First-principles data

SnCdTe2 (R-3m), neutral interstitial tin, supercell size: 28 atoms | r²SCAN | electronic density of states near the Fermi level (within about 0.4 eV): 0.206 states/eV per atom
HfTiNb4Mn2P4 (Pm) | GGA-PBEsol | density ρ: 8.067 g/cc | mean nearest-neighbour (NN) spacing: 2.449 Å | lattice parameter a: 6.448 Å | b lattice parameter: 3.446 Å | c: 7.704 Å | β (conventional cell): 90.41 deg